compound & case & functional & remark & result \\
\hline
hydroxylated α-Al2O3(0001) (15.3 bridging OH/nm²) & gain peak (mostly the O-H stretch of hydrogen-bonded OH bonded to two Al and Ti) in the infrared difference spectrum (after less before, reacting groups only, field normal to the surface, 20 cm-1 line width) of the step O-SiMe3* + TiCl4 → O-TiCl3* + SiMe3Cl (earlier: SiMe3(NMe2) binds at O-H and loses NMe2 as HNMe2), 1.4 nm² cell & r2SCAN+rVV10 & not checked against measurements; the product may have lower forms & infrared intensity gained (per cell, as that of one line of the same height) 3.7 km/mol \\
antiparallel bilayer of H-WTe2 on HfS2 in AbC AcA stacking & sites lettered from the bottom, anions in capitals, strained to a common lattice & r2SCAN+rVV10 & not checked against measurements; rough, as the gap is nearly or fully closed & valence band maximum relative to the vacuum above (at K) -4.934 eV; share of the valence band maximum on layer 1 from the bottom 0.00 %; share of the valence band maximum on layer 2 from the bottom 100 %; conduction band minimum relative to the vacuum above (at M) -4.921 eV; share of the conduction band minimum on layer 1 from the bottom 99 %; share of the conduction band minimum on layer 2 from the bottom 1 % \\
slab model of the monoclinic Hf0.5Zr0.5O2 (-111) surface (P21/c, free-standing, 6 cation layers) & Hf and Zr in alternate planes, with 2 H2O taken up on each face, doped with 1 Sr for Hf and 1 O vacancy per 44 Å² cell, dopants in the outermost cation layer at the face with the higher vacuum level before doping & r2SCAN+rVV10 & not checked against measurements; sensitive to the arrangement of H & change on doping in the vacuum-level step (face with the higher vacuum level before doping minus face with the lower vacuum level before doping) -0.76 eV \\
ZrO2(-111) (monoclinic), fluorinated, 18.0 F per nm² & etch step *ZrF4 + *O + HF(g) + HF(g) → *ZrF4-F + *O-H + HF(g) (HF splitting its H-F bond over ZrF4 and O, with a second HF as the proton's relay), at a site with one Zr that starts bonded to O at 1.97, O at 1.99, O at 2.24, F at 2.02, F at 2.07, F at 2.16 and F at 2.36 Å, 1.33 nm² cell & rev-vdW-DF2//r2SCAN+rVV10 & not checked against measurements; a better way to the gas may need less; the surface is metastable, as it has a lower form & desorption energy of the gaseous product 0.46 eV \\